Simulation summary

Q: What does rev-vdW-DF2 give for Ru(Me-amd)(CO)2 adsorbed on Ru(10-15) (Me-amd: N,N'-dimethylacetamidinate) (remark: this method missed its lab check)?
A: The formation energy (against Ru(s), CH4(g), NH3(g), H2O(g) and H2(g)) is 4.01 eV.